Compound	Symmetry	System	Theory	Remark	Substitution energy [eV]
HfTaB2	P4/mmm	Cl substituting for B (next to 4 Hf and 2 Ta), 1 in 16	TPSS	doubtful: it includes the strain energy of another functional's geometry	-0.60